{"compound": "Au1 La1 Pd1", "space_group": "P-62m", "method": "DFT (r2SCAN)", "resistivity–mean free path product along the worst axis [×10⁻¹⁶ Ω m²]": 26.8}
{"compound": "Pd1 Rh3 Sn2", "space_group": "Cmmm", "method": "DFT (r2SCAN)", "DOS(E_F) (with SOC) [per eV per atom]": 0.58}
{"compound": "Ti5Ir4Zn", "space_group": "P4/mmm", "method": "DFT (r2SCAN)", "d_NN(Ti–Ir) [Å]": 2.68, "d_NN(Ti–Zn) [Å]": 2.71}
{"compound": "Ni2 Pd1 Ti2", "space_group": "P4/mbm", "method": "DFT (r2SCAN)", "EFG tensor eigenvalue V_zz for Ti [×10²¹ V/m²]": -1.91, "EFG asymmetry parameter η at the Ti site": 0.39, "magnitude of C_Q(Ti) [MHz]": 11.4, "highest nuclear quadrupole resonance frequency of titanium [MHz]": 2.40, "EFG tensor eigenvalue V_zz for Ni [×10²¹ V/m²]": 7.04, "EFG asymmetry parameter η at the Ni site": 0.14}
{"compound": "Sc12Ni6Au", "space_group": "Im-3", "method": "DFT (r2SCAN)", "magnitude of C_Q(Ni) [MHz]": 25.4, "highest nuclear quadrupole resonance frequency of nickel [MHz]": 14.0, "EFG tensor eigenvalue V_zz for Au [×10²¹ V/m²]": 0.00}
{"compound": "Cu9 Mg2 Yb1", "space_group": "P63/mmc", "method": "DFT (r2SCAN)", "EFG tensor eigenvalue V_zz for Mg [×10²¹ V/m²]": 0.10, "EFG asymmetry parameter η at the Mg site": 0.00, "magnitude of C_Q(Mg) [MHz]": 0.471, "highest nuclear quadrupole resonance frequency of magnesium [MHz]": 0.141}
{"compound": "Nd2 O5 Os1", "space_group": "I4/m", "method": "DFT (r2SCAN)", "volume [Å³ per atom]": 14.4}
{"compound": "Li1 O2", "space_group": "Immm", "method": "DFT (r2SCAN)", "⟨q_Bader⟩(Li) [e]": 0.91, "⟨q_Bader⟩(O) [e]": -0.46}
{"compound": "Ru1 Si3 Sr1", "space_group": "I4mm", "method": "DFT (r2SCAN)", "EFG tensor eigenvalue V_zz for Sr [×10²¹ V/m²]": 2.24, "EFG asymmetry parameter η at the Sr site": 0.00, "magnitude of C_Q(Sr) [MHz]": 16.5, "highest nuclear quadrupole resonance frequency of strontium [MHz]": 2.75, "EFG tensor eigenvalue V_zz for Ru [×10²¹ V/m²]": -1.76, "EFG asymmetry parameter η at the Ru site": 0.00}
{"compound": "Ag3 Au1 Mg3 Zn2", "space_group": "P-62m", "method": "DFT (r2SCAN)", "mean atoms-in-molecules (AIM) basin volume for Mg [Å³]": 6.2, "mean atoms-in-molecules (AIM) basin volume for Ag [Å³]": 23.4, "mean atoms-in-molecules (AIM) basin volume for Au [Å³]": 29.2, "mean atoms-in-molecules (AIM) basin volume for Zn [Å³]": 18.2}
{"compound": "Ce1 Cl6 Li1 Rb1", "space_group": "P-31c", "method": "r2SCAN+rVV10 shifted to the HSE06 gap", "photon energy at which the direct absorption coefficient reaches 1 μm⁻¹ [eV]": 3.47, "calculated blueshift of the absorption onset from the bandgap [eV]": 0.16, "photon energy at which the direct absorption coefficient reaches 10 μm⁻¹ [eV]": 3.50, "coefficient of direct absorption for 589 nm light [per μm]": 0.00, "theoretical maximum power conversion efficiency of a 0.5 μm thick solar cell from direct absorption [%]": 1.5}
{"compound": "Cr4 Ga1 Ni15", "space_group": "P4/mmm", "method": "DFT (r2SCAN)", "intraband plasma frequency [eV]": 2.91, "RMS Fermi velocity [×10⁵ m/s]": 1.88, "resistivity–mean free path product (ρλ) [×10⁻¹⁶ Ω m²]": 13.5, "ħω_p,min [eV]": 2.04, "max. plasma freq. [eV]": 3.27, "resistivity–mean free path product along the best axis [×10⁻¹⁶ Ω m²]": 10.8}